When tetragonal Ga2Ni12MoV in I4/mmm is calculated with PET-OMat-S (machine-learned potential), the C44 is 119.4 GPa, the frequency of the highest optical mode at Γ in the computed cell is 281.1 cm^-1, the Voigt-Reuss-Hill Poisson ratio ν_VRH is 0.295, the longitudinal acoustic velocity (polycrystalline average) is 5.935 km/s, the S-wave velocity of the polycrystalline material is 3.199 km/s and the θD from elastic constants is 471.8 K.
When YCoAl5 in P4/mmm is calculated with PET-OMat-S (machine-learned potential), the C44 is 67.61 GPa and the Voigt-Reuss-Hill Poisson ratio ν_VRH is 0.187.
We ran MACE-MPA-0 (machine-learned potential) on rhombohedral Cu7Au6 in R-3m and found that its C44 is 17.41 GPa, its Voigt-Reuss-Hill Poisson ratio ν_VRH is 0.401, its longitudinal acoustic velocity (polycrystalline average) is 3.348 km/s, its S-wave velocity of the polycrystalline material is 1.362 km/s and its θD from elastic constants is 187.0 K.
When trigonal Cu3Co7 in P3m1 is calculated with PET-OMat-S (machine-learned potential), the C44 is 58.91 GPa and the Voigt-Reuss-Hill Poisson ratio ν_VRH is 0.306.
We ran PET-MAD-S 1.6 (machine-learned potential) on Ti6GaN in R-3 and found that its C44 is 40.17 GPa, its Voigt-Reuss-Hill Poisson ratio ν_VRH is 0.338, its longitudinal acoustic velocity (polycrystalline average) is 5.992 km/s, its S-wave velocity of the polycrystalline material is 2.963 km/s and its θD from elastic constants is 398.8 K.
We ran MACE-MPA-0 (machine-learned potential) on rhombohedral ZrHf2Sc2 in R-3m and found that its C44 is 27.41 GPa, its Voigt-Reuss-Hill Poisson ratio ν_VRH is 0.265, its longitudinal acoustic velocity (polycrystalline average) is 3.704 km/s, its S-wave velocity of the polycrystalline material is 2.095 km/s and its θD from elastic constants is 243.1 K.
When Ti2In in P63/mmc is calculated with SevenNet-0 (machine-learned potential), the C44 is 13.38 GPa, the Voigt-Reuss-Hill Poisson ratio ν_VRH is 0.416, the longitudinal acoustic velocity (polycrystalline average) is 4.796 km/s, the S-wave velocity of the polycrystalline material is 1.823 km/s and the θD from elastic constants is 232.8 K.
When Nb2Rh9Zn in P4/mmm is calculated with PET-OMat-S (machine-learned potential), the C44 is 143.4 GPa and the Voigt-Reuss-Hill Poisson ratio ν_VRH is 0.287.
When tetragonal Ir8BaP4 in I4/m is calculated with PET-OMat-S (machine-learned potential), the C44 is 88.40 GPa, the Voigt-Reuss-Hill Poisson ratio ν_VRH is 0.340, the longitudinal acoustic velocity (polycrystalline average) is 4.652 km/s, the S-wave velocity of the polycrystalline material is 2.293 km/s and the θD from elastic constants is 298.9 K.
When tetragonal Ni5Pd2Fe in I4/mmm is calculated with MACE-MPA-0 (machine-learned potential), the C44 is 121.0 GPa, the Voigt-Reuss-Hill Poisson ratio ν_VRH is 0.309, the longitudinal acoustic velocity (polycrystalline average) is 5.712 km/s, the S-wave velocity of the polycrystalline material is 3.004 km/s and the θD from elastic constants is 433.4 K.
We ran PET-OMat-S (machine-learned potential) on tetragonal IrHfCa in P4/nmm and found that its C44 is 15.62 GPa, its Voigt-Reuss-Hill Poisson ratio ν_VRH is 0.356, its longitudinal acoustic velocity (polycrystalline average) is 3.237 km/s, its S-wave velocity of the polycrystalline material is 1.529 km/s and its θD from elastic constants is 176.0 K.
When tetragonal Al6AgSr in P4/mmm is calculated with PET-OMAD-S (machine-learned potential), the C44 is 34.89 GPa, the Voigt-Reuss-Hill Poisson ratio ν_VRH is 0.292, the longitudinal acoustic velocity (polycrystalline average) is 5.283 km/s, the S-wave velocity of the polycrystalline material is 2.862 km/s and the θD from elastic constants is 347.6 K.